r²SCAN+rVV10 predicts that a freestanding (111)-oriented nonpolar Pbcn ZrO2 thin film with a thickness of 5 cation layers (orientation given for a 5.0 × 5.6 × 5.2 Å bulk cell, top and bottom each with 2 × (O exchanged for 2 F) per 48 Å²) (remark: not checked against measurements; the Pbcn crystal isn't quite a minimum) has an avg. bond length of surface F (bound to 1 cation) of 1.90 Å, an average net Bader charge of F with 1 cation neighbor at the surface of -0.68 e, a ⟨M–F⟩ bond length of 2-coordinated surface F atoms of 2.14 Å, an average Bader charge of 2-fold coordinated surface F of -0.76 e, a ⟨M–O⟩ bond length of 2-coordinated surface O atoms of 1.99 Å and an average Bader charge of 2-fold coordinated surface O of -1.26 e.
r²SCAN+rVV10 predicts that a free-standing (101) film of 8 cation layers cut from polar orthorhombic (Pca21) Hf0.5Zr0.5O2 (polar axis c, Hf and Zr in alternate planes, with 1 × (O replaced by 2 F) on each face per 37 Å² cell) (remark: not checked against measurements; it may have no barrier to the lower form; only metastable) has a mean bond length of F bound to 1 cation (at the polarization's positive face) of 1.91 Å, a mean Bader charge of F bound to 1 cation (at the polarization's positive face) of -0.70 e, a mean M–(μ_2-F) bond distance on the face with positive bound charge of 2.18 Å, a mean net Bader charge of F coordinated to 2 metal atoms at the positive polar face of -0.78 e, a mean M–(μ_3-O) bond distance on the face with positive bound charge of 2.11 Å and a mean net Bader charge of O coordinated to 3 metal atoms at the positive polar face of -1.29 e.